First-principles data

δ′-NbN (space group P63/mmc), +1.6% uniaxial strain along [0001] | DFT-PBE (remark: without LO-TO splitting) | top optical phonon 618 cm⁻¹
NaCl-type sodium iodide | PBE+D3(BJ) | theoretical band gap 3.78 eV [experimental value: band gap = 5.9 eV]
ordered Ga$_{0.25}$Al$_{0.75}$N (space group P3m1, trigonal) | PET-OMat-S (machine-learned potential) | volume 10.9 Å³ per atom
ordered Mg$_{0.75}$Zn$_{0.25}$F$_2$ (space group Pmmm, orthorhombic) | DFT (LDA) | mean electron mass 0.53 electron masses